{"compound": "HfSnO4", "space_group": "Cmmm", "method": "r2SCAN+U", "r2SCAN+U BTE 4ph share of heat-carrying phonon scattering at room temperature [%]": 3.6, "r2SCAN+U isotope effect P = κ_pure/κ_nat − 1 on the lattice thermal conductivity at room temperature [%]": 1.9}
{"compound": "Cd2Ni3O8", "space_group": "C2/m", "method": "r2SCAN+U", "r2SCAN+U BTE 4ph share of heat-carrying phonon scattering at room temperature [%]": 3.8}